{"compound": "tetragonal Ba8SrZn7As8F8", "space_group": "I-4m2, tetragonal", "method": "r2SCANh", "density [g/cm³]": 5.55, "energy above competing phases [meV/atom]": 55}